Computed values

With PBE0-D3(BJ)//ωB97X-D3(BJ), we obtain for the gas-phase dissociative electron attachment e⁻ + MoCl2(CO)2 → MoCl(CO)2⁻ + Cl (remark: not checked against measurements) a thermochemical reaction threshold ΔE(0 K) of 1.57 eV.
Calculations on an unsupported 6-cation-layer (001) slab cleaved from ferroelectric o-ZrO2 (Pca21) (polar axis c, 1×2 cell, with 2 × (OH⁻ added on the positive face and H⁺ added on the negative face) per 53 Å² cell) with r2SCAN+rVV10 (remark: not checked against measurements) yield a mean d(M–O_2c) at the P⁺ surface of 2.00 Å, an average Bader charge on O atoms bonded to 2 cations at the positively polarized surface of -1.29 e, a mean d(M–O_3c) at the P⁺ surface of 2.19 Å, an average Bader charge on O atoms bonded to 3 cations at the positively polarized surface of -1.28 e, a mean d(M–O_4c) at the P⁺ surface of 2.24 Å and an average Bader charge on O atoms bonded to 4 cations at the positively polarized surface of -1.38 e.
Calculations on gaseous SiFBrI⁻ (singlet, anion of: bromofluoroiodosilyl radical) with ωB97X-D3(BJ) yield a harmonic frequency ω_1 (of 6 modes, lowest first) of 81 1/cm, a harmonic frequency ω_2 (of 6 modes, lowest first) of 160 1/cm, a harmonic frequency ω_3 (of 6 modes, lowest first) of 202 1/cm, a harmonic frequency ω_4 (of 6 modes, lowest first) of 302 1/cm, a harmonic frequency ω_5 (of 6 modes, lowest first) of 353 1/cm and a harmonic frequency ω_6 (of 6 modes, lowest first) of 756 1/cm.
Calculations on interstitial H next to interstitial O in InGaZnO4 (P2/m) (with its cations ordered, net spin 0 μB at charge +1 and 1 μB at charge 0, in a metastable form at charge +1) with DFT (r2SCAN) (remark: one charge is never the lowest (negative U); from an extrapolated curve; such values missed their lab check) yield a lattice relaxation energy in charge state +1, starting from the relaxed structure of charge state 0 of 2.14 eV and a lattice relaxation energy in charge state 0, starting from the relaxed structure of charge state +1 of 3.05 eV.